Calculated properties

Calculations on Mg4SnTe5 (space group Imm2) with r2SCAN (remark: doubtful) yield a hole mass (harmonic mean over directions) of 1.451 m_e.
With rVV10, we obtain for C4H4O2 (space group P2_1) an electron effective mass of 1.85 electron masses.
With PET-OMat-S (machine-learned potential), we obtain for NiZn2Cu5 (space group Pmmm) a lowest optical phonon at the zone centre (negative if imaginary) of 99.97 cm⁻¹.
Calculations on NbTe4 (space group P4/mcc) (+0.75% uniaxial strain along [001]) with r2SCAN yield a lattice constant a of 6.590 Å, a lattice constant c of 6.991 Å, a density of 6.599 g/cm³, a mean distance to the nearest neighbour of 2.904 Å, a shortest distance from Te to its first shell of neighbours of 2.904 Å and a longest distance from Te to its first shell of neighbours of 2.968 Å. As measured, unstrained NbTe4 (P4/mcc) has a = 6.499, c = 6.837 Å (subcell of superstructure).
Calculations on SrCaCo4C4 (space group I422) (on the lattice of SrCaCo4N4) with r2SCAN+rVV10 yield a density of states within about 0.2 eV of the Fermi level of 0.489 states/eV per atom.
With r2SCAN0, we obtain for Hf2SnSSe5 (space group P3m1) a calculated smallest direct gap of 2.747 eV.
With MACE-MPA-0 (machine-learned potential), we obtain for YLuAl2O6 (space group P-3m1) a shear modulus (Hill average) of 84.76 GPa, a Young's modulus (Hill average) of 218.4 GPa, an elastic constant C11 of 241.6 GPa, an elastic constant C12 of 115.8 GPa, an elastic constant C13 of 142.1 GPa and an elastic constant C33 of 273.9 GPa.
Calculations on W5As4 (space group I4/m) with PET-OMAD-S (machine-learned potential) yield an elastic constant C44 of 103.4 GPa, a Poisson's ratio (Hill average) of 0.276, a longitudinal speed of sound in a polycrystal of 4.706 km/s, a transverse speed of sound in a polycrystal of 2.617 km/s and an elastic Debye temperature of 339.8 K.